Computed values

La2NiSb (Pnma) / PBEsol+DMFT / largest lasting moment of a d shell in the paramagnet 0.063 μB / largest instantaneous moment of a d shell 1.024 μB / mass enhancement of the quasiparticles 1.090